Computed values

| formula | symmetry | system | theory | theoretical band gap [eV] | experiment |
|---|---|---|---|---|---|
| ZrW<sub>2</sub>N<sub>3</sub> | No. 139 | at the lattice parameters of ZrV<sub>2</sub>N<sub>3</sub> | PBE | 0.00 | - |
| willemite-II trisilicon tetranitride | - | -1% isotropic strain within the (001) plane | PBE0 | 6.26 | unstrained Si3N4 (amorphous): band gap = 5.0 eV (approximate value) |